## monoclinic IrGa (C2/m)
DFT-r2SCAN results
width of the hyperbolic frequency range: 0.00 eV
avg. Im ε_inter for λ from 800 to 2500 nm: 24

## CrMnRu (Imma)
DFT-r2SCAN results
width of the hyperbolic frequency range: 0.00 eV
avg. Im ε_inter for λ from 800 to 2500 nm: 65

## orthorhombic BaMg5In2 (Immm)
DFT-r2SCAN results
width of the hyperbolic frequency range: 0.00 eV
avg. Im ε_inter for λ from 800 to 2500 nm: 27

## Pt5Ag2ZnB2 (P4/mbm)
DFT-r2SCAN results
width of the hyperbolic frequency range: 0.00 eV
avg. Im ε_inter for λ from 800 to 2500 nm: 41

## tetragonal YScRuIn (P4mm)
DFT-r2SCAN results
width of the hyperbolic frequency range: 0.00 eV
avg. Im ε_inter for λ from 800 to 2500 nm: 24

## rhombohedral Ce2Ni5Zn2 (R-3m)
DFT-r2SCAN results
width of the hyperbolic frequency range: 0.00 eV
avg. Im ε_inter for λ from 800 to 2500 nm: 54

## MoNi6Zn (Pmm2)
DFT-r2SCAN results
width of the hyperbolic frequency range: 0.00 eV
avg. Im ε_inter for λ from 800 to 2500 nm: 68

## tetragonal ordered YIn0.5Ga4.5 (P4/mmm)
DFT-r2SCAN results
width of the hyperbolic frequency range: 0.00 eV
avg. Im ε_inter for λ from 800 to 2500 nm: 90